B2O10V5 (P21212, #18) was studied in r2SCAN+U, where its main component Vzz of the EFG tensor at B equals 2.86 ×10²¹ V/m², its B-site field-gradient asymmetry parameter equals 0.10, its magnitude of the B quadrupole coupling constant equals 2.81 MHz and its highest-frequency B NQR line equals 1.41 MHz.

Na3Sr2PaS6 (sodium strontium protactinium sulfide) (C2/m, #12) was studied in r2SCAN+rVV10, where its shortest Pa–S bond length equals 2.65 Å, its shortest Na–S bond length equals 2.86 Å and its shortest Sr–S bond length equals 2.94 Å.